Computed values

Within MACE-MPA-0 (machine-learned potential), a sheet of SnBiSbSe4 [R3m] (1 layer) (remark: doubtful: it includes the strain energy of another functional's geometry) is found to have a formation energy of -0.37 eV per atom.

Within PET-MAD-S 1.6 (machine-learned potential), CdSnSeTe [R3m, no. 160] is found to have a formation energy of -0.43 eV per atom.

Within DFT-PBE, Zn$_3$Cd$_2$PbSe$_6$ [Cm, no. 8] is found to have a formation energy of -0.59 eV per atom.

Within PBE+D3(BJ), HgCd$_3$Mg$_2$Te$_6$ [C2, no. 5] (remark: doubtful: it includes the strain energy of another functional's geometry) is found to have a formation energy of -0.46 eV per atom.